Calculated properties

| crystal | case | method | remark | result |
|---|---|---|---|---|
| indium gallium oxide (amorphous, 1 In per 1 Ga) | In atom (bonded to 5 O; 3.58 Å from the defect) at an O vacancy holding one H (charge +1; as H on metal; the missing O was bonded to 2 In and 1 Ga; nearest metals Ga at 1.7 Å, In at 2.2 Å, In at 2.3 Å, In at 3.6 Å and In at 3.7 Å) | r2SCAN | such values missed their lab check, which had only other elements; a learned potential made the glass | ¹¹⁵In nuclear quadrupole coupling constant (C_Q) 144 MHz; EFG asymmetry parameter η 0.85 |
| indium gallium oxide (amorphous, 2 In per 1 Ga) | In atom (bonded to 6 O; 3.94 Å from the defect) at an O vacancy holding two H (charge +2; as one H on metal and a hydroxyl; the missing O was bonded to 2 In and 2 Ga; nearest metals Ga at 1.9 Å, In at 2.2 Å, In at 2.3 Å, Ga at 3.3 Å and Ga at 3.5 Å) | r2SCAN | such values missed their lab check, which had only other elements; a learned potential made the glass | ¹¹⁵In nuclear quadrupole coupling constant (C_Q) 302 MHz; EFG asymmetry parameter η 0.37 |
| amorphous indium gallium zinc oxide with an atomic ratio of In:Ga:Zn = 10:1:1 | In atom (bonded to 5 O at 2.06 to 2.19 Å), defect-free, quenched sample 7 | r2SCAN with semicore states | such values missed their lab check, which had only other elements; a learned potential made the glass | ¹¹⁵In nuclear quadrupole coupling constant (C_Q) 201 MHz |
| indium zinc oxide (amorphous, 5 In per 1 Zn) | In atom (bonded to 5 O; 2.81 Å from the defect) at an O vacancy with one H 3.7 Å away (charge -1; as H on metal; the missing O was bonded to 3 In; the metals nearest to the vacant site are In at 1.9 Å, In at 2.0 Å, In at 2.4 Å, In at 2.7 Å and Zn at 4.0 Å) | LAK on r2SCAN geometries | such values missed their lab check, which had only other elements; a learned potential made the glass; the structure isn't a minimum in HSE06; it may ionize in a larger cell; metals trap two of the electrons, and in HSE06 such forms are almost never as stable as charge +1 | ¹¹⁵In nuclear quadrupole coupling constant (C_Q) 236 MHz |
| indium gallium oxide (amorphous, 3 In per 1 Ga) | In atom (bonded to 5 O; 2.82 Å from the defect) at interstitial H (charge -1; as H on metal; nearest metals In at 1.8 Å, In at 2.1 Å, In at 2.3 Å, In at 2.8 Å and In at 3.5 Å) | LAK on r2SCAN geometries | such values missed their lab check, which had only other elements; a learned potential made the glass; usually not the lowest form at this charge | ¹¹⁵In nuclear quadrupole coupling constant (C_Q) -162 MHz |
| amorphous indium gallium zinc oxide with an atomic ratio of In:Ga:Zn = 3:1:1 | In atom (bonded to 5 O and 1 H; to 5 O without the defect; 2.26 Å from the defect) at interstitial H (charge -1; as H on metal; nearest metals Zn at 1.6 Å, In at 2.3 Å, In at 2.6 Å, Zn at 3.7 Å and Ga at 3.7 Å) | r2SCAN | such values missed their lab check, which had only other elements; a learned potential made the glass; usually not the lowest form at this charge; includes a lasting rearrangement of the glass | ¹¹⁵In nuclear quadrupole coupling constant (C_Q) -304 MHz; EFG asymmetry parameter η 0.58 |
| indium zinc oxide (amorphous, 2 In per 1 Zn) | In atom (bonded to 6 O at 2.16 to 2.33 Å), defect-free, quenched sample 3 | LAK on r2SCAN geometries | such values missed their lab check, which had only other elements; a learned potential made the glass; the sign means little, as η is near 1 | ¹¹⁵In nuclear quadrupole coupling constant (C_Q) 134 MHz |
| indium gallium oxide (amorphous, 1 In per 5 Ga) | In atom (bonded to 6 O; 3.39 Å from the defect) at interstitial H (charge +1; as a hydroxyl; nearest metals Ga at 2.3 Å, Ga at 2.5 Å, Ga at 2.5 Å, Ga at 2.7 Å and Ga at 3.2 Å) | r2SCAN | such values missed their lab check, which had only other elements; a learned potential made the glass | ¹¹⁵In nuclear quadrupole coupling constant (C_Q) 216 MHz; EFG asymmetry parameter η 0.85 |
| amorphous indium gallium zinc oxide with an atomic ratio of In:Ga:Zn = 2:3:1 | In atom (bonded to 6 O; 3.41 Å from the defect) at interstitial H (charge +1; as a hydroxyl; nearest metals Ga at 2.4 Å, Ga at 2.5 Å, Ga at 2.9 Å, Ga at 2.9 Å and In at 3.4 Å) | r2SCAN | such values missed their lab check, which had only other elements; a learned potential made the glass | ¹¹⁵In nuclear quadrupole coupling constant (C_Q) 152 MHz; EFG asymmetry parameter η 0.16 |
| amorphous In-Ga-Zn oxide (In:Ga:Zn = 4:1:1) | In atom (neighbours O at 2.07, 2.09, 2.11, 2.14 and 2.15 Å; nearest metal In at 2.96 Å; 2.2 Å from the defect) at an O vacancy (charge +2; the missing O was bonded to 4 In; nearest metals In at 2.2 Å, In at 2.5 Å, In at 2.5 Å, In at 2.6 Å and In at 3.1 Å) | LAK on r2SCAN geometries | such values missed their lab check, which had only other elements; a learned potential made the glass | ¹¹⁵In nuclear quadrupole coupling constant (C_Q) 176 MHz; EFG asymmetry parameter η 0.76 |
| amorphous-phase In2O3 | In atom (bonded to 6 O at 2.07 to 2.52 Å), defect-free, quenched sample 7 | LAK on r2SCAN geometries | such values missed their lab check, which had only other elements; a learned potential made the glass; the sign means little, as η is near 1 | ¹¹⁵In nuclear quadrupole coupling constant (C_Q) -272 MHz |
| amorphous indium gallium zinc oxide with an atomic ratio of In:Ga:Zn = 3:2:1 | In atom (bonded to 6 O; 3.40 Å from the defect) (the lower in coupling of 2 such) at an O vacancy holding one H (charge +1; as H on metal; the missing O was bonded to 2 In and 1 Ga; nearest metals In at 1.9 Å, In at 2.1 Å, Ga at 2.7 Å, Ga at 3.1 Å and Ga at 3.4 Å) | HSE06 on r2SCAN geometries | such values missed their lab check, which had only other elements; a learned potential made the glass | ¹¹⁵In nuclear quadrupole coupling constant (C_Q) -295 MHz |
| indium zinc oxide (amorphous, 1 In per 1 Zn) | In atom (bonded to 6 O; 3.92 Å from the defect) at interstitial H (charge -1; as H on metal; nearest metals In at 1.9 Å, In at 2.0 Å, In at 2.6 Å, In at 3.2 Å and In at 3.5 Å) | LAK on r2SCAN geometries | such values missed their lab check, which had only other elements; a learned potential made the glass; usually not the lowest form at this charge; the sign means little, as η is near 1 | ¹¹⁵In nuclear quadrupole coupling constant (C_Q) -80 MHz |
| amorphous In-Zn oxide (In:Zn = 1:2) | In atom (bonded to 6 O; 3.93 Å from the defect) at an O vacancy holding one H (charge +1; as H on metal; the missing O was bonded to 2 In and 2 Zn; nearest metals Zn at 2.0 Å, In at 2.1 Å, Zn at 2.1 Å, In at 2.5 Å and Zn at 2.9 Å) | LAK on r2SCAN geometries | such values missed their lab check, which had only other elements; a learned potential made the glass | ¹¹⁵In nuclear quadrupole coupling constant (C_Q) 96 MHz |
| amorphous indium gallium zinc oxide with an atomic ratio of In:Ga:Zn = 2:1:2 | In atom (bonded to 5 O at 2.05 to 2.39 Å), defect-free, quenched sample 6 | LAK on r2SCAN geometries | such values missed their lab check, which had only other elements; a learned potential made the glass | ¹¹⁵In nuclear quadrupole coupling constant (C_Q) 252 MHz |
| amorphous In-Ga-Zn oxide (In:Ga:Zn = 1:4:1) | In atom (bonded to 5 O; 3.70 Å from the defect) at an O vacancy holding one H (charge -1; as H on metal; the missing O was bonded to 1 In and 2 Ga; nearest metals In at 1.7 Å, Ga at 1.9 Å, Ga at 1.9 Å, Ga at 3.2 Å and Ga at 3.6 Å) | HSE06 on r2SCAN geometries | such values missed their lab check, which had only other elements; a learned potential made the glass; metals trap two of the electrons, and in HSE06 such forms are almost never as stable as charge +1 | ¹¹⁵In nuclear quadrupole coupling constant (C_Q) -265 MHz |
| amorphous indium gallium zinc oxide with an atomic ratio of In:Ga:Zn = 2:1:1 | In atom (bonded to 7 O; 3.93 Å from the defect) at an O vacancy holding one H (charge +1; as H on metal; the missing O was bonded to 3 In and 1 Zn; nearest metals In at 2.0 Å, Zn at 2.0 Å, In at 2.3 Å, In at 2.4 Å and Ga at 3.2 Å) | HSE06 on r2SCAN geometries | such values missed their lab check, which had only other elements; a learned potential made the glass | ¹¹⁵In nuclear quadrupole coupling constant (C_Q) 251 MHz |
| amorphous In-Ga oxide (In:Ga = 1:2) | In atom (with a share of the trapped electrons; neighbours O at 2.22, 2.24, 2.25 and 2.31 Å; nearest metal Ga at 2.75 Å; 1.69 Å from the defect) at an O vacancy holding one H (charge -1; as H on metal; the missing O was bonded to 1 In and 2 Ga; nearest metals Ga at 1.6 Å, In at 1.7 Å, Ga at 2.1 Å, Ga at 3.2 Å and Ga at 3.8 Å) | LAK on r2SCAN geometries | such values missed their lab check, which had only other elements; a learned potential made the glass; metals trap two of the electrons, and in HSE06 such forms are almost never as stable as charge +1 | ¹¹⁵In nuclear quadrupole coupling constant (C_Q) -210 MHz; EFG asymmetry parameter η 0.81 |
| amorphous indium gallium zinc oxide with an atomic ratio of In:Ga:Zn = 1:1:4 | In atom (bonded to 4 O; 3.51 Å from the defect) at an O vacancy (charge 0; the missing O was bonded to 1 In, 1 Ga and 2 Zn; nearest metals Ga at 1.6 Å, Zn at 1.7 Å, In at 2.1 Å, Zn at 2.6 Å and Ga at 3.3 Å) | HSE06 on r2SCAN geometries | such values missed their lab check, which had only other elements; a learned potential made the glass | ¹¹⁵In nuclear quadrupole coupling constant (C_Q) -200 MHz |
| a-InGaZnO4 at a low density of 5.53 g/cm³ | In atom (bonded to 5 O and 1 H; to 6 O without the defect; 2.10 Å from the defect) at an O vacancy with one H 2.6 Å away (charge -1; as H on metal; the missing O was bonded to 2 In and 1 Zn; the metals nearest to the vacant site are In at 1.5 Å, In at 1.9 Å, Zn at 3.3 Å, Zn at 3.4 Å and Zn at 3.5 Å) | r2SCAN | such values missed their lab check, which had only other elements; a learned potential made the glass; the structure isn't a minimum in HSE06; metals trap two of the electrons, and in HSE06 such forms are almost never as stable as charge +1 | ¹¹⁵In nuclear quadrupole coupling constant (C_Q) 147 MHz; EFG asymmetry parameter η 0.84 |
| amorphous indium gallium zinc oxide with an atomic ratio of In:Ga:Zn = 5:1:3 | In atom (bonded to 6 O; 3.02 Å from the defect) at interstitial H (charge +1; as a hydroxyl; nearest metals Zn at 2.6 Å, In at 2.6 Å, In at 2.7 Å, In at 2.7 Å and In at 2.8 Å) | LAK on r2SCAN geometries | such values missed their lab check, which had only other elements; a learned potential made the glass | ¹¹⁵In nuclear quadrupole coupling constant (C_Q) 140 MHz |
| amorphous indium gallium zinc oxide with an atomic ratio of In:Ga:Zn = 2:1:3 | In atom (bonded to 5 O; 2.76 Å from the defect) at interstitial H (charge +1; as a hydroxyl; nearest metals In at 2.7 Å, In at 2.8 Å, Zn at 2.8 Å, Zn at 2.8 Å and Ga at 3.1 Å) | r2SCAN | such values missed their lab check, which had only other elements; a learned potential made the glass; includes a lasting rearrangement of the glass | ¹¹⁵In nuclear quadrupole coupling constant (C_Q) -163 MHz; EFG asymmetry parameter η 0.83 |
| amorphous In-Ga-Zn oxide (In:Ga:Zn = 5:1:6) | In atom (with a share of the trapped electrons; neighbours O at 2.09, 2.09, 2.20 and 2.47 Å; nearest metal Zn at 2.66 Å; 1.92 Å from the defect) at an O vacancy holding one H (charge -1; as H on metal; the missing O was bonded to 2 In and 2 Zn; nearest metals Zn at 1.8 Å, In at 1.9 Å, In at 1.9 Å, Zn at 2.5 Å and Zn at 3.1 Å) | HSE06 on r2SCAN geometries | such values missed their lab check, which had only other elements; a learned potential made the glass; the structure isn't a minimum in HSE06; metals trap two of the electrons, and in HSE06 such forms are almost never as stable as charge +1; the sign means little, as η is near 1 | ¹¹⁵In nuclear quadrupole coupling constant (C_Q) 245 MHz; EFG asymmetry parameter η 0.90 |